DFT results

hybrid DFT (HSE06) run on KLaO2 [R-3m] finished: total magnetic moment per atom = 0.00 Bohr magnetons per atom